First-principles data

With PBEsol, we obtain for In2Al5GaO12 in P1 (remark: doubtful: it includes the strain energy of another functional's geometry) an alloy formation enthalpy from the Cm parent compounds InGa3O6 and InAl3O6 of 2.452 meV/atom.